We ran r²SCAN+D3(BJ)-ATM on SrCa3Rh (#166) and found that its DOS near E_F (about ±0.4 eV) is 0.724 states/eV per atom.
We ran rev-vdW-DF2 on a neutral Ge-on-Se antisite in La5GeSe4 (I4/m) (30-atom cell) and found that its DOS near E_F (about ±0.4 eV) is 0.390 states/eV per atom.